Calculated properties

Calculations on a freestanding nanowire (growth direction [0001], diameter 1.25 nm) of trigonal Pt2Al3 in P-3m1 (modeled as a periodic Al24Pt16 cell of 40 atoms) with PBEsol + non-self-consistent spin-orbit coupling on rescaled r²SCAN geometries yield a N(EF) of 0.514 states/(eV atom).
Calculations on one impact of a neutral 25 eV Ar atom on fluorinated monoclinic HfO2 (-111) with 18.3 fluorine atoms per square nanometre, after 4.6 replacements per square nanometre of an O atom by 2 fluorine atoms (0 K slab, normal-incidence trajectory whose line lies 0.85 Å from F 2.1 Å under the top and 1.61 Å from Hf 2.9 Å under the top, taken at the projectile's force maximum) with r²SCAN (remark: not checked against measurements; one trajectory, not a mean) yield an E_pot relative to the resting slab plus the isolated projectile of 7.21 eV.
With r²SCAN, we obtain for a-La2O3/a-SiO2 interface with a nearby oxygen vacancy (site with 3 La and 1 Si neighbors in amorphous La2O3, 0.8 Å away from interface 2, electron chemical potential at the a-La2O3 VBM, with respect to O2 molecules) (remark: one site in one model; a nearby site is lower; a lower state of another sort isn't counted; a lower structure may be missing; not checked against measurements) an E_f (q = +2) of 3.55 eV.
Calculations on interstitial O near the interfaces of the Si(001)/SiO2/Hf0.5Zr0.5O2 stack (0.7 Å into the amorphous SiO2 from interface 2, the first interface of SiO2 with Hf0.5Zr0.5O2, bonded to 1 Hf + 2 Zr at charge 0, bonded to 1 Hf + 2 Si at charge -2) with TASK (remark: one site in one model; the defect moves or rebonds away from this site; its depth differs with its charge; the same calculation in HSE06 missed its lab check) yield an effective Hubbard correlation energy U of the defect at charge -1 of -4.15 eV.
Calculations on the reaction O-H* + ZrCl4 → O-ZrCl3* + HCl (first ligand exchange) on (0001) surface of α-Al2O3, hydroxylated with 5.1 terminal and 5.1 bridging OH per nm² (1.37 nm² supercell) with RPBE//r²SCAN+rVV10 (remark: not checked against measurements) yield an E(separated products) − E(separated reactants) of 0.88 eV, a net energy change for adsorption plus surface reaction, starting from separated reactants and excluding product desorption of 1.12 eV and an energy cost of releasing the product molecule from the surface into the gas phase of -0.24 eV.
Calculations on an O atom (bonded to 3 Ga at 1.82 to 1.92 Å) in amorphous Ga-Zn-O with Ga:Zn = 2:1 (pristine structure from quench run 3) with HSE06 on r²SCAN geometries (remark: such values missed their lab check; a learned potential made the glass) yield a ¹⁷O quadrupole coupling C_Q (eQV_zz/h) of 5.81 MHz.
With PBE0-D3(BJ)/SMD//B3LYP-D4, we obtain for scission of the Sn-O bond of Sn(OH)3-OZn(OH)(H2O)2 by H3PO4 in aqueous medium, with Sn(OH)3-OZn(OH)(H2O)2 a cluster model of an oxide of In, Ga, Zn or Sn such as IGZO or ITO (plus 3 explicit H2O, etchant conc. 1 M, route beginning with attachment of the incoming group to the metal) (remark: this method missed its lab check; the metal has fewer neighbors than in many solids, so may react far more easily than its film; the metal may hold too few waters; ωB97M-V's barriers on metals are below measured ones; forms with a further bridge, which can be much lower, were left out) a Gibbs free energy barrier at 25 °C (largest rise from the reactants or any preceding minimum) of 46.4 kJ mol⁻¹ and a decadic logarithm of the Eyring–Polanyi rate per bond in s⁻¹ at 25 °C with etchant at 1 mol dm⁻³ of 4.7.
Calculations on the dissociation of adsorbed Ir(CH2CHCH2)3 into adsorbed Ir(CH2CHCH2)2(CH2CHCH) and H on O-precovered Ir(111) (5.0 O atoms per nm²) (surface cell area 1.61 nm²) with r²SCAN+rVV10//rev-vdW-DF2 (remark: the same calculation in rev-vdW-DF2 missed its lab check on clean surfaces' barriers; the barrier may be far too high, as the top wasn't joined to the reactant; the barrier may be too low, as DFT didn't follow the whole path; any barrier to entering the layer is left out; no saddle, as the path falls straight to the products) yield a highest energy on the proposed pathway, relative to the vapor-phase reactant of -1.61 eV.
With r²SCAN, we obtain for Sb on Ta's site in TaN in P-6m2 (rich limits set by the pure elements or spontaneous vacancies, ignoring other compounds) (remark: not checked against measurements) a defect formation energy of dissolved Sb, Ta-rich chemical potentials, bulk Sb reference of 6.11 eV and a defect formation energy of dissolved Sb, N-rich chemical potentials, bulk Sb reference of 3.46 eV.
With HSE06 (partly with r²SCAN force constants) + T-matrix and Boltzmann transport, we obtain for As incorporated on the Zn sublattice in rhombohedral ZnInGaO4 in R3m (ordered host, 1×10²⁰ defects per cm³ in charge state +3, excluding free-carrier scattering) (remark: the same calculation in r2SCAN missed its lab check on dopants that give free carriers; the defect's scattering is probably a little low; the real, disordered material conducts heat much less well) a mode-averaged phonon-defect scattering rate at ν = 0.5 THz of 0.10 ns⁻¹ and a mode-averaged phonon-defect scattering rate at ν = 1 THz of 2.4 ns⁻¹.
With GGA-PBEsol, we obtain for the band of the bend of OH bonded to Si (mixed with the bend of CH bonded to two C and Ru; the 2nd highest in wavenumber of 3 such; one mode per cell) at the reacting site before the step O-Ru(C5H5)(CO)2* + H2O → O-Ru(OH)(CO)2* + CpH (earlier: RuCpEt(CO)2 binds at O-H and loses Et as C2H6) on α-cristobalite SiO2(101) slab bearing 4.9 single silanols (≡Si-OH) per square nanometer of surface (cell area 1.6 nm²) (remark: not checked against measurements) an IR band intensity per simulation cell (electric field along the surface normal) of 11 km/mol.
With r²SCAN+rVV10, we obtain for the reaction Si-O + CH3OH → Si-OCH3 + H-O of one molecule with one Si-O bond in a-SiOCN containing 11 at.% H (Si40O40N18C10H14 cell) (for one 1.63 Å Si–O bond chosen for its low-energy transition state, attacked Si coordinated by 4 O, leaving O by 2 Si, Si–O–Si angle 156°) (remark: not checked against measurements; the glass is a bond-switching model) a pre-reactive complex energy relative to the separated reactants (free molecule and empty glass) of -0.81 eV.
Calculations on SiH3SiH2 adsorbed on Ru(10-15) precovered with 5.9 Si per nm² (1.35 nm² cell) with optB88-vdW//rev-vdW-DF2 (remark: the same calculation in rev-vdW-DF2 missed its lab check on clean surfaces; an adsorbate has partly split; an adsorbed state may be short-lived; the clean surface was searched harder than the layer) yield an adsorption energy penalty vs. the clean surface (positive = weaker binding) of 0.36 eV.
Calculations on the reaction Al(CH3)F2* → AlF2* + CH3* on Al-terminated D023-ZrAl3(110) with harmonic transition-state theory on RPBE//rev-vdW-DF2 yield a log10 of the forward rate constant in s⁻¹ at 200 °C of 8.3, a log10 of the forward rate constant in s⁻¹ at 300 °C of 9.1, a log10 of the forward rate constant in s⁻¹ at 400 °C of 9.7, a log10(k_rev/s⁻¹) at 300 °C, per site at unit coverages of 11.6 and a common logarithm of the reaction probability per molecule striking the surface from the gas at 300 °C of 0.0.
Calculations on an extra carbon atom in an interstitial position near the Al2O3/SiC(0001) boundary (4H polytype) (3.1 Å into the amorphous Al2O3 from interface 1, the Si face, (0001), of 4H-SiC against Al2O3, bonded to 1 Al + 2 O at charge +2, bonded to 4 Al at charge -4, Fermi level at the VBM of 4H-SiC, against graphite) with r²SCAN (remark: one site in one model; its depth differs with its charge; not checked against measurements) yield an E_f (q = +2) of 2.99 eV and an E_f (q = +1) of 3.56 eV.
Calculations on the first-order saddle point on the gas-phase protolysis pathway from Ta(CH3O)5 + HCl to Ta(CH3O)4Cl + CH3OH (singlet pathway) with ωB97X-D3(BJ) yield a distance between the Ta and O atoms of the bond being broken of 2.09 Å, a Mayer bond order for the Ta-O bond being cleaved of 0.62, a distance between the H and Cl atoms of the bond being broken of 1.55 Å, a Mayer bond order for the H-Cl bond being cleaved of 0.58, a length of the forming Ta–Cl bond of 3.87 Å and a Mayer bond order of the incipient Ta···Cl bond of 0.09.
Calculations on the gas-phase ion-pair formation e⁻ + Ru(NMe2) → Ru⁻ + NMe2⁺ (rearranged) + e⁻ with PBE0-D3(BJ)//ωB97X-D3(BJ) (remark: not checked against measurements; an atom's spin-orbit lowering may be too small) yield an Eth (thermochemical, 0 K) of 7.30 eV.
With HSE06-D3(BJ)//r²SCAN+rVV10, we obtain for the reaction O-H* + Ti(NMe2)4 → O-Ti(NMe2)3* + HNMe2 (first ligand exchange) on monoclinic ZrO2(-111) with a hydroxylated surface: terminal OH 2.3 nm⁻², bridging OH 2.3 nm⁻², H2O 2.3 nm⁻² (1.33 nm² surface cell) (remark: r2SCAN+rVV10 missed its lab check on barriers; a barrierless path may exist; a lower path may exist) an activation energy with respect to the adsorbed reactant of 0.23 eV, an ETS relative to separated reactants of -0.92 eV, a reverse barrier from the adsorbed products of 0.52 eV and an energetic span δE, max(Ej − Ei) with state j after state i, desorption included of 0.23 eV.
With PBEsol on r²SCAN geometries, we obtain for the sulfur recoil atom in MoS2 (2H stacking, CN = 3 (Mo), N = 150 atoms, T = 0 K, lattice from r2SCAN+rVV10, recoil tilted ~3° from [10-10], 65° from the vector to a bonded atom, impact parameter b = 1.4 Å for the Mo 3.7 Å downrange, E_PKA = 15.7 eV, single run) (remark: not checked against measurements) a trajectory maximum of E_pot − E_pot(perfect crystal) of 12.65 eV.
Calculations on Ta(CH3O)3Cl2 + CH3OH → Ta(CH3O)4Cl + HCl (gas-phase protonolysis) with PBE0-D3(BJ)//ωB97X-D3(BJ) (remark: the same calculation in ωB97M-V missed its lab check on transition metals' reaction enthalpies) yield a ΔH of reaction at 298 K of 10.5 kJ mol⁻¹.
With HSE06-D3(BJ)//r²SCAN+rVV10, we obtain for the reaction CoCl2(NH3)2* + 2 H* (on O) → Co vacancy holding 2 H + CoCl2(NH3)2(g) at a top Co atom (originally bonded to 5 O) on clean (100) surface of CoO (1.42 nm² surface cell) (remark: not checked against measurements; a structure isn't fully relaxed; another spin state is close in energy) a desorption energy (E_des) of the etch product of 2.32 eV.
Calculations on an O atom (bonded to 3 Al at 1.74 to 2.00 Å; 5.4 Å into the amorphous Al2O3 from the interface) in a stack of Ga-terminated GaSb(001)/Al2O3 heterostructure with HSE06 ΔSCF (remark: atoms' shifts narrowly missed their lab check; one small model of the interface) yield an O 1s binding energy shift relative to the average inside the amorphous Al2O3 of 0.04 eV.
With r²SCAN+rVV10, we obtain for a ZrSSe (Se-Zr-S from the bottom) on HfSe2 bilayer sliding from AbC AbC to AbC BcA stacking (sites labeled bottom to top, uppercase for anions and lowercase for cations, strained to the same lattice parameter) (remark: not checked against measurements) an interlayer binding energy (AbC AbC stacking) of 17.68 meV/Å², a sliding barrier relative to AbC AbC stacking of 28.95 meV per unit cell, a sliding barrier per area out of AbC AbC stacking of 2.389 meV/Å², a sliding energy barrier from AbC BcA stacking of 4.35 meV per unit cell and a maximum interlayer shear stress for sliding out of AbC AbC stacking of 457 MPa.
With r²SCAN, we obtain for Al on Zn's site next to Li on Zn's site in wurtzite ZnO in P63mc (charge 0, Cs symmetry, local vibrational mode: the 3rd highest of 10, mainly a stretch of O-Al) (remark: its lab check passed, but had no case like this) a harmonic wavenumber ν̃ of 669 cm-1.
With rev-vdW-DF2, we obtain for Si2Cl6 on Si-terminated tetragonal MoSi2(112) with 6.5 preadsorbed Cl atoms per nm² (surface cell area 1.24 nm²) (remark: this method missed its lab check on clean surfaces; the surface itself rearranges; may include a further rebuilding of the surface) an adsorption energy E_ads (negative = bound) of -0.51 eV and an adsorption energy penalty vs. the clean surface (positive = weaker binding) of 0.07 eV.
With DD-r²SCAN, we obtain for In on Ge's site next to N on Ge's site in diamond-cubic Ge in Fd-3m (in its lowest form at each charge) a relaxation volume of the defect with charge 0 of -15.4 Å³, a rate of change of formation energy with (001) in-plane biaxial tensile strain at charge 0 of 92 meV/%, a strain derivative of the defect formation energy for uniaxial stress along [110] (tensile strain positive), charge state 0, minimum over defect orientations of 41 meV/% and a rate of change of the formation energy with uniaxial-stress tensile strain along [110], q = 0, highest value over orientations of 49 meV/%.
With one-shot HSE06 on r²SCAN+rVV10 orbitals and geometries, we obtain for a freestanding ZrO2 membrane with (-111) faces and 6 cation layers, derived from the monoclinic P21/c polymorph (with 2 H2O taken up on each face, doped with 1 La for Zr and 1 interstitial H per 44 Å² cell, dopants in the second cation layer) (remark: not checked against measurements) an E_sol vs. La2O3 (hexagonal, consumed), H2O (consumed) and ZrO2 (monoclinic, released) of 0.751 eV per La.
Calculations on diffusion of Ge along the fcc Rh Σ5 (210)[001] symmetric tilt GB with RPBE (remark: the same calculation in r2SCAN missed its lab check; may depend on the cell's width) yield a migration energy of the Ge interstitial or interstitialcy along [1-20] of 1.60 eV.
With HSE, we obtain for Se incorporated on the O sublattice in monoclinic Ga2O3 (charge +3, spin 1/2, on the O site with 3 Ga at a mean 1.91 Å, about C1 symmetry, nucleus: O with 3 Ga at 1.85 to 1.97 Å, 2.95 Å from the atom with the most spin) (remark: this charge is never the stable one) a site-projected net spin of p character (PAW sphere) of 0.048 electrons.
Calculations on a Ga atom (bonded to 4 O at 1.80 to 1.89 Å) in amorphous In-Ga-Zn-O (In:Ga:Zn = 1:3:6) (pristine structure from quench run 7) with r²SCAN (remark: such values missed their lab check; a learned potential made the glass) yield a C_Q(⁷¹Ga) of 18.3 MHz and an electric field gradient asymmetry parameter of 0.48.
With rev-vdW-DF2//r²SCAN+rVV10, we obtain for a neutral Te atom on Si's site in clean Si(001)-(2×1) surface with Ge as the topmost atomic layer (2.36 nm² surface cell) (remark: r2SCAN+rVV10 missed its lab check; includes a rearrangement of the surface; may include the trapping of the dopant's carrier) a segregation energy from the ninth to the third atomic layer (under a dimer row), negative if favourable of -0.75 eV and an E_seg(9→4), site below a dimer row, negative = favourable of -0.98 eV.
Calculations on interstitial H near the interfaces of the Si(110)/SiO2/HfO2 stack (1.2 Å into the Si from interface 1, the upper (110) face of Si against SiO2, bonded to 1 O at charge +1, bonded to 1 Si at charge -1) with HSE (remark: one site in one model; a metastable level; its depth differs with its charge; this method missed its lab check; includes rebonding) yield an energy level above the valence band of silicon for a vertical change of charge state from -1 to 0 of 0.22 eV, a Franck-Condon relaxation energy in charge state 0 after the vertical transition from -1 of 0.76 eV and a ΔQ = (Σ mi ΔR_i²)^½ between charge states 0 and -1 of 6.5 amu^½ Å.